DFT results

Task: estimate the PBEsol on HSE06 geometries result for a vacancy–phosphorus defect pair (V_{C}–P_{Si}) in 3C-SiC [No. 216] (3C polytype, charge 0, spin 1/2, about Cs symmetry, nucleus: P with 3 C at 1.86 Å, part of the defect, 3.19 Å from the atom with the most spin) (remark: another electronic state than HSE06's; the isotropic part lacks core polarization; in a test radical the isotropic part was over 25% off the all-electron value).
Answer: ³¹P isotropic hyperfine interaction a_iso 31.2 MHz and anisotropic part of the ³¹P hyperfine tensor, (A∥ − a_iso)/2 -1.83 MHz

Task: estimate the DD-PBE0 on HSE06 geometries result for antisite indium on the phosphorus sublattice in InP (indium phosphide) (charge 0, spin 1, about C3v symmetry, nucleus: P with 4 In at 2.56 to 2.57 Å, 4.19 Å from the atom with the most spin, mean of 6 alike) (remark: the isotropic part lacks core polarization).
Answer: ³¹P isotropic hyperfine interaction a_iso 37.1 MHz and anisotropic part of the ³¹P hyperfine tensor, (A∥ − a_iso)/2 12.0 MHz

Q: What does r²SCAN on HSE06 geometries give for La on Hf's site next to P on Si's site in HfSiO4 [I41/amd] (charge +1, spin 1/2, about C2v symmetry, nucleus: P with 4 O at 1.53 to 1.54 Å, part of the defect, 5.31 Å from the atom with the most spin) (remark: not a gapped ground state in this method; the isotropic part lacks core polarization)?
A: The ³¹P isotropic hyperfine interaction a_iso is -0.46 MHz and the anisotropic part of the ³¹P hyperfine tensor, (A∥ − a_iso)/2 is -0.14 MHz.

Q: What does DD-PBE0 on HSE06 geometries give for a substitutional tin impurity at the phosphorus site in GaP (gallium phosphide) (charge +1, spin 1, about C3v symmetry, nucleus: P with 4 Ga at 2.35 to 2.36 Å, 7.72 Å from the atom with the most spin, mean of 6 alike) (remark: the ground state is unsure; the isotropic part lacks core polarization)?
A: The ³¹P isotropic hyperfine interaction a_iso is 5.72 MHz and the anisotropic part of the ³¹P hyperfine tensor, (A∥ − a_iso)/2 is 4.83 MHz.

Task: estimate the HSE06 hybrid DFT result for a phosphorus–fluorine defect pair (P_{Si}–F_{O}) in sinoite (Si₂N₂O) (charge +1, spin 1/2, about C1 symmetry, nucleus: P with 3 N at 1.64 to 1.65 Å, part of the defect and with the most spin) (remark: the isotropic part lacks core polarization).
Answer: ³¹P isotropic hyperfine interaction a_iso 1827 MHz and anisotropic part of the ³¹P hyperfine tensor, (A∥ − a_iso)/2 180 MHz